Simulation summary

At the r2SCAN meta-GGA level, the point defect Al_Si in CrB-type zirconium monosilicide (1 out of 12) shows a ΔE_sub of 0.62 eV.
At the HSE06 hybrid DFT level, Cu substituting for Mg in MgLa2PtO6 (P21/c) (1 in 4) shows a ΔE_sub of 4.81 eV.